Q: What does ωB97X-D3(BJ) give for the transition state for the gas-phase protolysis reaction Pt(CH2CHCH2)2 + HBr → Pt(CH2CHCH2)Br + CH3CHCH2 (on the S = 0 spin surface)?
A: The H···C separation in the nascent bond is 1.42 angstrom and the Mayer bond order of the forming H-C bond is 0.40.

Q: What does ωB97X-D3(BJ) give for the transition state for the gas-phase protolysis reaction Si(CH3)3(NH2) + NH3 → Si(CH3)2(NH2)2 + CH4 (on the S = 0 spin surface)?
A: The H···C separation in the nascent bond is 1.62 angstrom and the Mayer bond order of the forming H-C bond is 0.35.